PET-OMat-S (machine-learned potential) gives CrTi<sub>6</sub>C<sub>4</sub>Nb in P-6m2 a C<sub>44</sub> of 33.57 GPa, a ν<sub>H</sub> of 0.356, a longitudinal acoustic velocity (polycrystalline average) of 7.046 km/s, a S-wave velocity of the polycrystalline material of 3.332 km/s and a Θ<sub>D</sub> (elastic) of 479.8 K.
SevenNet-l3i5 (machine-learned potential) gives Ag<sub>2</sub>ClF in P4/mmm a C<sub>44</sub> of 1.52 GPa, a ν<sub>H</sub> of 0.456, a longitudinal acoustic velocity (polycrystalline average) of 2.954 km/s, a S-wave velocity of the polycrystalline material of 0.837 km/s and a Θ<sub>D</sub> (elastic) of 106.3 K.